Calculated properties

According to HSE06, AgHBrF (Cmc2$_{1}$, orthorhombic) has a computed smallest direct band-gap energy E$_{g}$,dir of 2.98 eV and a computed E$_{gap}$ with SO coupling of 2.90 eV.
At the r2SCAN level, Pt3Tl (P63/mmc) shows an elastic shear modulus of 35 GPa and a Young's modulus of elasticity of 99 GPa.
According to r2SCAN, Ba4Zn4Ge19 (I-43m) has a net magnetic moment μ of 0.0 μ_B/atom.
According to HSE06, BeGeN$_{2}$ (P2$_{1}$, monoclinic) has a mean atomic volume of 9 A^3/atom.
According to r2SCAN+D4, scandium sulfide (Sc$_{2}$S$_{3}$) (C2/m, monoclinic) has an elastic shear modulus of 25 GPa and a Young's modulus of elasticity of 63 GPa.
At the r2SCAN level, the (100) surface of Ta3Co2Si (Fd-3m) shows a surface energy γ of 2.9 J/m^2.
According to HSEsol, orthorhombic GaScSr$_{2}$O$_{5}$ has a computed smallest direct band-gap energy E$_{g}$,dir of 4.53 eV, a computed E$_{gap}$ with SO coupling of 4.53 eV, a D$_{calc}$ of 4.95 g/cm3 and a signed distance to the hull of all other phases (positive above) of -29 meV per atom.
According to r2SCAN+rVV10, Zr2CuSi2AsTe (P4/nmm) has a mean atomic volume of 19 A^3/atom.
According to r2SCAN, La$_{4}$GeN$_{3}$(101) surface (P2$_{1}$/m, monoclinic) (remark: on (101), N next to La, H to La and N) has a dissociation barrier of adsorbed NH$_{3}$ (r2SCAN) of 0.42 eV and a r2SCAN transition-state energy for NH$_{3}$ dissociation of -0.25 eV.
At the r2SCAN level, NaAsS2 (C2/c) shows a net magnetic moment μ of 0.0 μ_B/atom.
At the r2SCAN level, the (121) surface of CaMoO3 (Pnma) shows a WF of 3.4 eV.
According to r2SCAN+U, copper scandium titanium oxide (CuScTi$_{10}$O$_{22}$) (C2/m, monoclinic) has a mean atomic volume of 11 A^3/atom.